Computed values

rev-vdW-DF2 with spin-orbit coupling run on AbbA BaaB-stacked GaSe-type In2SSe bilayer, upper layer S-In-In-Se and lower layer Se-In-In-S from the bottom, stacking written from the bottom layer up, anion sites capitalized (remark: not checked against measurements) finished: valence-band maximum (VBM) aligned to the vacuum above the slab (at a fraction 0.17 of the Γ→M line) = -5.963 eV, layer-resolved VBM weight (layer 1, numbered bottom to top) = 50 %, layer-resolved VBM weight (layer 2, numbered bottom to top) = 50 %, CBM energy at the Γ point referenced to the top-surface vacuum level = -4.813 eV, layer 1 contribution to the CBM (layers counted from the bottom) = 50 %, layer 2 contribution to the CBM (layers counted from the bottom) = 50 %
RPBE on r2SCAN geometries run on Ni2Si in Pnma, Ga diffusion via vacancies, Ni-site species + V_Ni pair, cell setting with b < a < c (remark: not checked against measurements) finished: vacancy–solute binding energy, positive for attraction = 0.22 eV
harmonic transition-state theory on optB88-vdW//rev-vdW-DF2 run on the reaction Ru(EtCp)(dmpd)* → Ru(CH3C(CH)CHC(CH2)CH3)(EtCp)* + H* on Ru(10-15) precovered with 1.2 (EtCp) per nm², 1.69 nm² cell, dmpd: 2,4-dimethylpentadienyl (remark: the same calculation in rev-vdW-DF2 missed its lab check on clean surfaces' barriers; may be too fast, as any rise to the separated fragments isn't counted) finished: log10(kf/s⁻¹) at 200 °C = 9.7, log10(kf/s⁻¹) at 300 °C = 10.2, log10(kf/s⁻¹) at 400 °C = 10.6, decadic logarithm of the reactive sticking coefficient at 300 °C in the absence of blocking by the layer = 0.0
r2SCAN with a full core hole run on amorphous oxide of In and Ga in the atomic ratio 2:1, O atom (neighbours In at 2.09 Å (which has 6 O), In at 2.19 Å (6 O), In at 2.20 Å (6 O), In at 2.30 Å (5 O); 2.88 Å from the defect) at an O vacancy (charge +2; the missing O was bonded to 4 In; nearest metals In at 1.8 Å, In at 2.3 Å, In at 2.5 Å, In at 2.8 Å and Ga at 3.5 Å), broadening width 1 eV, energies corrected to reproduce the experimental peak in ZnO (remark: such values missed their lab check; a learned potential made the glass; includes a lasting rearrangement of the glass) finished: O K-edge onset energy (σ = 0.25 Mb) = 531.56 eV, spectral centroid Ec of the oxygen K-edge absorption in the range 528 to 548 eV = 538.41 eV, photon energy of the 1st of 3 absorption maxima at the oxygen K edge = 533.7 eV, hν at the 2nd of 3 O K-edge absorption maxima = 537.3 eV, E_peak (O K-edge absorption, peak 3 of 3) = 546.7 eV
r2SCAN on PBEsol geometries run on Pt in Fm-3m, Pt-site Re impurity at the 60° dislocation (b = 1/2⟨110⟩), Burgers vector b = 1/2⟨110⟩, ξ = ⟨110⟩, glide on (111), linear defect density of 1 per 8.3 Å (remark: this method missed its lab check in other metals; only the best place tried, as it's hardly bound or is repelled) finished: dislocation binding energy Eb (Eb > 0 means attraction) = -0.03 eV
HSE06 + one-dimensional multiphonon theory run on β-Ga2O3 in C2/m, Zr on Ga's site next to a vacancy of O, on the Ga site with 6 O neighbours at a mean 2.00 Å and the O site with 3 Ga neighbours at a mean 1.87 Å, net spin 0 μB at charge +1 and 1 μB at charge 0 (remark: the pair isn't bound at some charges; other routes probably dominate; such values missed their lab check badly, and real capture can be far faster) finished: direct MPE electron capture cross section at 300 K (initial charge +1) = 9.4e-23 cm², direct MPE electron capture cross section at 450 K (initial charge +1) = 1.1e-21 cm², direct multiphonon electron capture coefficient at 300 K for the defect in charge state +1 = 2.1e-15 cm³/s, activation energy of the electron capture cross-section near 300 K, charge state +1 = 0.19 eV
rev-vdW-DF2 run on Zn(C2H5)2/Ir(111) with 3.1 acac nm⁻² preadsorbed, 1.61 nm² cell, acac: acetylacetonate (remark: it may split as it lands; the layer has a lower arrangement that the search missed; the search may have missed a lower arrangement of the layer) finished: Zn–C bond length in the adsorbate = 1.95 angstrom, adsorbate C–C bond length = 1.54 angstrom
LC-ωPBE-D3(BJ)/SMD//B3LYP-D4 run on cleavage of the Ge–Ge bond in Ge(GeH3)(OH)2-GeH3 (Ge cluster model) by F⁻ in aqueous solution, extra explicit waters: 2, etchant: 1 M, mechanism: associative (remark: this method missed its lab check) finished: reactant-complex free energy at 25 °C, referenced to the free reactants = 15.8 kJ mol⁻¹, free energy of the Ge–F bond-forming transition state TS1 relative to the isolated reactants at 25 °C = 38.8 kJ mol⁻¹, free-energy difference at 25 °C (first intermediate, an adduct, minus separated reactants) = 41.2 kJ mol⁻¹, free energy of the second transition state (Ge–Ge bond breaking) with respect to the isolated reactants at 25 °C = 112.4 kJ mol⁻¹, second-intermediate free energy referenced to the free reactants (bond broken, entering group bonded to the centre, 25 °C) = 101.1 kJ mol⁻¹, G(TS3, H transfer) − G(isolated reactants) at 25 °C = 119.0 kJ mol⁻¹